First-principles data

Formula & Symmetry & System & Functional & Remark & Result \\
\hline
Al(dmap) adsorbed on Al-terminated θ-CuAl2(001) precovered with 2.7 dmap per nm² & - & 1.83 nm² cell, dmap: 1-dimethylamino-2-propoxide & r2SCAN+rVV10//rev-vdW-DF2 & the same calculation in rev-vdW-DF2 missed its lab check on clean surfaces; the surface itself rearranges; the search may have missed a lower arrangement of the layer; the clean surface's cell may differ in width; it binds differently on the clean surface & ΔE_ads relative to the clean surface (positive = weaker adsorption) 2.43 eV \\
solid Co & P63/mmc & etch reaction Co(s) + CO(g) → Co(CO)(g) & r2SCAN+rVV10 & - & ΔE_rxn per atom removed (overall reaction) 3.22 eV \\
perovskite phase of SrZrO3 & - & coherent (001) layer, biaxial misfit strain u_m = +2%, Pnma phase, pseudo-cubic axes ordered a ≤ b & PBEsol on r2SCAN+rVV10 geometries & this method missed its lab check & electronic dielectric constant along a 4.69; ε^∞_bb 4.69; c-axis electronic dielectric constant 4.64 \\
CH3C(C)NC(ads) → CH3CC(ads) + CN(ads) on mixed-terminated (Al/Co) CoAl(110) & - & - & optB88-vdW//rev-vdW-DF2 & the same calculation in rev-vdW-DF2 missed its lab check; the program warned about an electronic state & activation energy (E_a) relative to the adsorbed reactant state 0.75 eV \\
isolated Fe⁰–Os⁰ atom pair & - & projectile: Os, target: Fe at rest, energy: lab frame, scattering: classical, potential: repulsive part, state: lowest found & scalar-relativistic r2SCAN & not checked against measurements & cross-section for nuclear stopping at an energy of 441 eV 606 eV Å²; cross-section for nuclear stopping at an energy of 1322 eV 1220 eV Å²; cross-section for nuclear stopping at an energy of 4406 eV 2400 eV Å²; cross-section for nuclear stopping at an energy of 13219 eV 4030 eV Å² \\
bare Mo(110) & - & reaction Mo(PhEt)2 → Mo(PhEt)* + PhEt* (Mo(PhEt)2 = bis(ethylbenzene)molybdenum) at a full inhibitor layer of ethanol (bound by EtOH → C2H5O* + ½ H2; 5.9 per nm²), 1.54 nm² cell & rev-vdW-DF2//r2SCAN+rVV10 & not checked against measurements; the inhibitors move aside, over an unknown barrier & reaction energy before product desorption, relative to the separated reactants 0.20 eV \\
anatase TiO2 with 1 Ti replaced by Mg plus 1 Mg interstitial per 8 f.u. & - & lowest-energy configuration found, zero stress, space group P1, axes of the ideal anatase cell with a ≤ b & DFT (LDA) & not checked against measurements & unit-cell edge length a 3.779 Å; length of lattice vector b 3.874 Å; unit-cell edge length c 9.269 Å; formula-unit volume 33.93 Å3; maximum angular distortion of the unit cell from 90° 0.4 ° \\
SiBrCl2(ads) → SiCl2(ads) + Br(ads) on Si-terminated Mo3Si(110) & - & - & harmonic transition-state theory on RPBE//rev-vdW-DF2 & - & log10 k_fwd (s⁻¹) at 200 °C 9.4; log10 k_fwd (s⁻¹) at 300 °C 9.9; log10 k_fwd (s⁻¹) at 400 °C 10.4; log10 of the reverse rate coefficient in s⁻¹ per surface site at 300 °C, for unit coverages of the reacting species 10.6 \\
gadolinium-doped HfO2 in the polar Pca2_1 phase, Gd on 6.25% of cation sites with compensating V_O on 1.56% of O sites & - & (111) film, -3% biaxial strain, one Hf30Gd2O63 SQS & r2SCAN+rVV10 & - & unit-cell volume per cation site 32.48 Å3; mean displacement of the anions along the polar axis from the cubic fluorite positions 0.283 Å; mean in-plane stress (tensile positive) -12.9 GPa \\
vapor-phase conversion of MoO2I2 and SiH2Cl2 into MoH(O)2I and SiHCl2I by exchange of ligands & - & - & PBE0-D3(BJ)//ωB97X-D3(BJ) & not checked against measurements & Δ_rH(298 K) 59.0 kJ/mol \\
CH2CH(CH2)O* + O* → CH2CH(CH)O* + OH* step on the (111) surface of Ir & - & - & harmonic transition-state theory on rev-vdW-DF2 & this method missed its lab check on barriers & base-10 logarithm of the per-site forward rate constant in s⁻¹ at 200 °C and unit coverages 0.7; base-10 logarithm of the per-site forward rate constant in s⁻¹ at 300 °C and unit coverages 2.9; base-10 logarithm of the per-site forward rate constant in s⁻¹ at 400 °C and unit coverages 4.4; log10 of the reverse rate coefficient in s⁻¹ per surface site at 300 °C, for unit coverages of the reacting species 8.6 \\
Sn-doped antipolar orthorhombic Pbca HfO2 with 25% of the cation sites occupied by Sn & - & 0 GPa, Hf24Sn8O64 quasirandom supercell, single configuration & r2SCAN+rVV10 & not checked against measurements & energy relative to the polar orthorhombic Pca2_1 phase -12.7 meV per formula unit \\
gaseous WOF & - & name: fluorooxotungsten & ωB97X-D3(BJ) & - & mode 1 harmonic frequency (3 modes sorted low to high) 149 cm-1; mode 2 harmonic frequency (3 modes sorted low to high) 641 cm-1; mode 3 harmonic frequency (3 modes sorted low to high) 1056 cm-1 \\
otherwise H-passivated Si(110) surface & - & reaction SiH3Cl(g) → SiH2Cl* + H* (dissociative adsorption) at two bonded surface atoms (bare Si and bare Si), 1.25 nm² surface cell & transition-state theory on HSE06-D3(BJ)//r2SCAN+rVV10 & r2SCAN+rVV10 missed its lab check on barriers & log10 of the gas-surface reaction rate in s⁻¹ per free site at a reactant gas pressure of 1 Torr and 400 °C 3.6; log10 of the gas-surface reaction rate in s⁻¹ per free site at a reactant gas pressure of 1 Torr and 600 °C 3.1; log10 of the gas-surface reaction rate in s⁻¹ per free site at a reactant gas pressure of 1 Torr and 800 °C 2.9; log10 of the gas-surface reaction rate in s⁻¹ per free site at a reactant gas pressure of 1 Torr and 1000 °C 2.7; log10 of the rate constant in s⁻¹ from the adsorbed state at 400 °C 10.6; log10 of the rate constant in s⁻¹ from the adsorbed state at 600 °C 10.9 \\
gaseous SbHF2⁺ & - & doublet, rearranged, cation of: difluorohydridoantimony & ωB97X-D3(BJ) & - & net atomic charge of antimony in the Hirshfeld scheme 0.91 e; net atomic charge of hydrogen in the Hirshfeld scheme 0.31 e; minimum Hirshfeld charge on a single F atom -0.18 e; maximum F partial atomic charge (Hirshfeld) -0.04 e; Hirshfeld spin population on the Sb atom 0.92; Hirshfeld spin population on the H atom 0.00 \\
Cu(111) (clean surface) & - & reaction AlMe3 → C3H8Al* + H* (by C-H scission; AlMe3 = trimethylaluminium) at a full inhibitor layer of butanethiol (bound by BuSH → C4H9S* + ½ H2; 6.1 per nm²), supercell area 1.48 nm², p_gas = 10 Pa & transition-state theory on rev-vdW-DF2//r2SCAN+rVV10 & not checked against measurements; a structure isn't fully relaxed; from a constrained structure, not a true saddle; includes a rearrangement of the surface; the final products' energy is unknown; the inhibitors move aside, over an unknown barrier; with estimated vibrations & lg(r_net / s⁻¹) per site, competing pathways excluded, T = 150 °C -35.5; lg(r_net / s⁻¹) per site, competing pathways excluded, T = 250 °C -28.8; lg(r_net / s⁻¹) per site, competing pathways excluded, T = 350 °C -24.2 \\
potarite (HgPd) & P4/mmm & r2SCAN-relaxed structure & r2SCAN + Boltzmann transport with a constant mean free path & this method missed its lab check; the bands' parts of the mean Hall coefficient nearly cancel, so unequal scattering could change even its sign & ordinary Hall coefficient for B ∥ a and ω_cτ ≪ 1 at 295 K (R_H < 0 for electrons) -0.548 ×10⁻¹⁰ m³/C; weak-field ordinary Hall constant at 295 K for a c-axis field (positive if hole-like) 0.562 ×10⁻¹⁰ m³/C; ordinary R_H at 295 K (low-field limit, directional average, negative if electron-like) -0.178 ×10⁻¹⁰ m³/C \\
a-InGaZnO4 obtained at a quenching rate of 270 K ps⁻¹ & - & O atom (bonded to 2 In and 2 Zn; 3.69 Å from the defect) at interstitial H (charge +1; as a hydroxyl; nearest metals Zn at 2.5 Å, Ga at 2.6 Å, In at 2.6 Å, Zn at 2.9 Å and In at 3.1 Å) & DFT-r2SCAN & not checked against measurements; a learned potential made the glass; without the cell's charged background, about 0.2 eV higher per unit of positive charge; with the core hole its sign may differ & ΔE_B(O 1s, initial state) with respect to the pristine-film O average 0.28 eV; O 1s binding energy shift without final-state effects, relative to the same atom in the absence of the defect 0.20 eV \\
5-atom Mo cluster on the bare NiAl(110) surface & - & lowest-energy structure found, unreacted with the surface & r2SCAN+rVV10 & this method missed its lab check & binding energy per atom relative to isolated adatoms (positive = bound) 1.36 eV; binding energy of one atom to the rest of the adsorbed cluster, relative to an isolated adatom (positive if bound) 0.89 eV; energy per metal atom referenced to the bulk phase of the metal 1.80 eV; mean adsorption energy per atom relative to free atoms (positive = exothermic) 4.19 eV \\
gaseous AlPhCl2 & - & name: dichloro(phenyl)aluminium & binary-encounter-Bethe (BEB) theory on Hartree-Fock orbitals with an ωB97M-V threshold & not checked against measurements & total electron-impact ionization cross section at 70 eV 20.6 Å²; total electron-impact ionization cross section at 100 eV 19.9 Å²; total electron-impact ionization cross section at 200 eV 15.5 Å²; total electron-impact ionization cross section at 500 eV 8.99 Å²; total electron-impact ionization cross section at 1000 eV 5.42 Å² \\
TiN & Fm-3m & free-standing 0.64 nm thick (100) film, 3 atomic layers, with 5.6 Cl atoms/nm² adsorbed in an ordered layer on the top face & DFT-r2SCAN & not checked against measurements & adsorption energy per Cl atom relative to ½ Cl2 (negative = bound, no ZPE) -2.42 eV \\
monoclinic hafnium oxide & P21/c & H_i-F_O complex, most stable configuration of each charge state & DD-r2SCAN & not checked against measurements & lowest eigenvalue of the elastic dipole tensor in charge state 0 (positive for lattice expansion) -2.7 eV; median of the three elastic dipole tensor eigenvalues for the defect with charge 0 (positive when the crystal tends to expand) 1.5 eV; maximum eigenvalue of the elastic dipole tensor P_ij for q = 0 (positive = expansive) 5.6 eV \\
Ge(100)-(2×1), with one H on each dimer atom & - & band of the skeletal bend at Ge bonded to three Ge and N (mixed with the torsion of CH3 bonded to N; motion of the slab's own bonds; one mode per cell) at the reacting site after the step Ge-H* + SiMe3(NMe2) → Ge-NMe2* + SiHMe3, 1.3 nm² cell & DFT-PBEsol & not checked against measurements; the product may have lower forms; rough, from few k-points & IR band intensity per simulation cell (sum over both field directions parallel to the surface) 31 km/mol \\
GaN (wurtzite), Be content 16.7% and Sn content 16.7% of cation sites & - & 0 GPa, Ga32Be8Sn8N48 quasirandom supercell, single configuration & DFT-HSE06 & not checked against measurements & open-circuit LA velocity along c, v_L^D 7.78 km/s \\